First-principles data

formula & space group & method & calculated offset of the lowest direct gap above the band gap from the TASK meta-GGA [eV] \\
\hline
CdI2-type SiS$_{2}$ & P$\bar{3}$m1 & TASK & 0.64 \\
tetragonal Al$_{3}$CuAs$_{2}$Se$_{2}$ & P$\bar{4}$m2 & TASK & 0.00 \\
orthorhombic AgCaPO$_{4}$ & Cmcm & TASK & 0.93 \\
tetragonal SrLi$_{2}$SiSe$_{4}$ & I$\bar{4}$2m & TASK & 0.00 \\